HSE06 hybrid DFT gives orthorhombic PdRh2La2 (Immm) a calculated energy gap of 0.0 eV.

DFT (PBEsol) gives orthorhombic Zn4MgO5 (010) (Immm) (6.4 Å thin film) a VBM depth below vacuum of 5.0 eV.

DFT-LDA gives a substitutional Sb impurity at the As site (Sb_As) (site 2 of 5) in monoclinic BeAs2 (C2/c) (1 out of 16) (remark: doubtful: it includes the strain energy of another functional's geometry) a substitutional energy of 0.5 eV.

DFT (PBEsol) gives trigonal FeRaLiF6 (P312) a lowest optical phonon frequency at Γ (imaginary shown as negative) of 47.69 1/cm.

r2SCAN meta-GGA predicts that orthorhombic SnPt2La5 (Fmmm) has a cell length a of 11.68 Å, a lattice constant b of 11.71 Å and a c of 13.98 Å.

HSE06 hybrid DFT gives triclinic Zn3Sb2 (100) (P-1) (4.2 Å thin film) an electron affinity (EA) of 3.3 eV.

LC-ωPBE gives neutral Li in an interstitial position (Li_i) in trigonal TlGeVCl6 (P312) (27-atom simulation cell) a net spin magnetic moment per cell of 7 μB.

r2SCAN meta-GGA predicts that monoclinic InBa2Te4 (P21/m) has a cell length a of 8.374 Å, a lattice constant b of 6.836 Å and a c of 9.964 Å.

r²SCAN+SOC predicts that triclinic SnAgFrCl5F (P1) has an electron effective mass m* of 0.90 m0.

vdW-DF-cx gives rhombohedral Sn4AgPd2 (R-3m) a density of states N(E) averaged over approximately EF ± 0.4 eV of 0.385 states/eV per atom.

r2SCAN meta-GGA gives rhombohedral AlCrF6 (11-20) (R-3) (12.4 Å thin film) a surface energy σ of 1.1 J/m2.

r2SCAN meta-GGA predicts that orthorhombic IrMgP (100) (Pnma) (6.4 Å thin film) has a density of states N(E) averaged over approximately EF ± 0.2 eV of 0.476 states/eV per atom.

vdW-DF-cx predicts that cubic SnCuRhMg (F-43m) (remark: doubtful: it includes the strain energy of another functional's geometry) has an enthalpy of formation of -0.3 eV per atom.

r2SCAN meta-GGA predicts that As substituting for Se (site 3 of 3) in Cs2La2SSe3 (P3m1) (1 in 12) has a calculated max. energy gap near EF of 1.812 eV and a calculated E_gap (HOMO-LUMO) of 0.000 eV.

GAM gives a neutral vacant Sn site (Va_Sn) in tetragonal SnIr2U2 (P4/mbm) (30-atom simulation cell) a density of states N(E) averaged over approximately EF ± 0.4 eV of 2.099 states/eV per atom, a spin polarization near the Fermi level of 67.86 %, a net spin magnetic moment per cell of 24.64 μB and a max. atomic spin moment ms of 2.136 μB.

r²SCAN+SOC gives a substitutional Si impurity at the B site (Si_B) in rhombohedral InSrB2O6 (R-3) (1 out of 8) (remark: doubtful: it includes the strain energy of another functional's geometry) a substitutional energy of -1.8 eV.

HSE06 hybrid DFT gives the (001) surface of AgCu2Al (Pmmn) (14.0 Å film) a density of states N(E) averaged over approximately EF ± 0.2 eV of 0.224 states/eV per atom.

DFT (PBEsol) predicts that Ru2PtNiAl4 (P4mm) (remark: without LO-TO splitting) has an ω_max(Γ) of 380 1/cm.

r²SCAN+SOC predicts that orthorhombic In2AgAu8 (Immm) has a density of states N(E) averaged over approximately EF ± 0.4 eV of 0.315 states/eV per atom.

TASK gives rhombohedral Ni2RhSc4 (0001) (R-3m) (21.6 Å thin film) a calculated energy gap of 0.0 eV.

r2SCAN meta-GGA predicts that tetragonal Ni8Ge (I4/mmm) (remark: doubtful: the average over energy may be far from the value at the Fermi level itself, and can even change the other way) has a spin polarization near the Fermi level of -59.04 %.

DFT (PBEsol) gives the (11-20) surface of Ga3AlPAs3 (P3m1) (9.9 Å film) a surface energy σ of 0.7 J/m2.

HISS gives Pb substituting for In (site 5 of 7) in In7P6Sb (Cm) (1 in 21) (remark: doubtful) a net spin magnetic moment per cell of 0.500 μB and a max. atomic spin moment ms of 0.106 μB.

optB88-vdW predicts that monoclinic FeTlSe2 (100) (C2/m) (10.3 Å thin film) (remark: not the ground state; doubtful) has a density of states N(E) averaged over approximately EF ± 0.2 eV of 0.761 states/eV per atom.

HSE06 hybrid DFT gives a substitutional S impurity at the Se site (S_Se) in a sheet of CoSe (1 out of 18) (remark: doubtful: the cells may differ in a second way, such as a distortion that only some of them made, so their differences needn't come from the stated change) a WF of 4.7 eV.

r²SCAN+D3(BJ)-ATM predicts that a neutral In-on-As antisite (site 3 of 5) in In7AlAs5Sb3 (Pm) (32-atom cell, from the pure elements) (remark: doubtful: it includes the strain energy of another functional's geometry) has a ΔEf of 2.0 eV.

HSE06 hybrid DFT predicts that the (11-20) surface of Ta2RuCoSi2 (R-3m) (5.9 Å film) (remark: doubtful: it includes the strain energy of another functional's geometry) has a surface energy σ of 2.2 J/m2.

r2SCAN meta-GGA gives tetragonal AlPt2MgCa (100) (I-4m2) (12.3 Å thin film) an average nearest-neighbour interatomic distance of 2.625 Å, an extent of the slab's atomic coordinates along the surface normal of 10.62 Å and a shortest interatomic contact of 2.443 Å.

r2SCAN meta-GGA predicts that Ge substituting for Ga in CdGaSbS (R3m) (1 in 7) has a cell length a of 4.254 Å, a c of 20.96 Å, an average distance from the dopant site to its 4 nearest neighbors of 2.591 Å and a ΔV/V (per-atom volumes) of 0.885 %.

r²SCAN+SOC predicts that the (11-20) surface of ZrNbW2N4 (P-6m2) (7.3 Å film) (remark: doubtful: it includes the strain energy of another functional's geometry) has a surface energy σ of 2.1 J/m2.

HSE06 hybrid DFT gives monoclinic GaCuBeSe3 (Cm) a mean atomic volume of 20 A^3/atom.

rVV10 gives monoclinic Ga9In15Te12As2Se10 (Cm) (short dopant–dopant distance) (remark: doubtful: the reference from which the result counts may be unsound) an E_int of the pair (< 0 for attraction) of -0.063 eV.